First-principles data

Task: estimate the ωB97X-D3(BJ) result for gaseous Ni(NH2NH)(NO) (remark: spin-contaminated).
Answer: electric dipole magnitude 3.52 D

Q: What does B3LYP-D4/C-PCM give for the fourth transition structure for aqueous-phase cleavage of Ti-O in Ti(OH)F2-OTi(OH)3 by H3PO4, as a cluster model of TiO2 (3 further explicit waters, etchant at 1 mol/L, a path on which the metal first binds the new group; at this point: Ti-O breaks)?
A: The distance between the central Ti and the leaving O is 3.027 Å and the imaginary frequency (absolute value) is 49 cm⁻¹.

Q: What does r²SCAN give for an O atom (bonded to 4 In; to 3 In without the defect; 3.93 Å from the defect) at an O vacancy (charge +2; the missing O was bonded to 2 In and 2 Zn; nearest metals Zn at 2.1 Å, In at 2.2 Å, In at 2.3 Å, Zn at 2.5 Å and Ga at 2.7 Å) in a-InGaZnO4 obtained at a quenching rate of 3 K ps⁻¹ (remark: not checked against measurements; a learned potential made the glass; includes a lasting rearrangement of the glass; without the cell's charged background, about 0.2 eV higher per unit of positive charge; with the core hole its sign may differ)?
A: The initial-state ΔBE(O 1s) vs. the O mean in the defect-free film is -0.08 eV and the O 1s binding energy shift without final-state effects, relative to the same atom in the absence of the defect is 0.29 eV.

Q: What does HSE06 give for Hg on Al's site in alpha-Al2O3 in R-3c (net spin 1 μB at charge -2 and 0 μB at charge -3)?
A: The triple acceptor level (-3/-2) above E_v is 7.40 eV and the triple acceptor level (-3/-2) below E_c is 0.72 eV.